Calculated properties

* orthorhombic O8 Se2 V1 Y1 (space group Aem2, orthorhombic), mobile holes (h⁺): r2SCAN + spin-orbit coupling S (900 K, doping 1e+18 cm⁻³) 684 μV/K, S (900 K, doping 1e+19 cm⁻³) 490 μV/K, S (900 K, doping 1e+20 cm⁻³) 292 μV/K, S (900 K, doping 1e+21 cm⁻³) 98 μV/K
* orthorhombic CH10AlFN2O6P2 (space group Cmcm, orthorhombic): r2SCAN+rVV10 upper limit of the phonon spectrum 3276 cm⁻¹, highest LO phonon frequency at Γ 3276 cm⁻¹, first moment of the normalized phonon density of states 1053 cm⁻¹, Debye temperature ΘD based on the mean phonon frequency ⟨ω⟩ 2020 K, width of the largest phonon bandgap 1240 cm⁻¹, zero-point energy 195.9 meV atom⁻¹
* tetragonal Cu2NiO4 (copper nickel oxide) (space group I41/a, tetragonal): r2SCAN+U and HSE06 wavenumber of the highest-lying longitudinal polar phonon 708 cm⁻¹
* tetragonal FeCo4Al5 intermetallic (space group P4/mmm, tetragonal): r²SCAN phonon free energy Fph(50 K) 52 meV atom⁻¹, phonon free energy Fph(100 K) 51 meV atom⁻¹, phonon free energy Fph(200 K) 42 meV atom⁻¹, phonon free energy Fph(298 K) 25 meV atom⁻¹, phonon free energy Fph(600 K) -68 meV atom⁻¹, phonon free energy Fph(1000 K) -249 meV atom⁻¹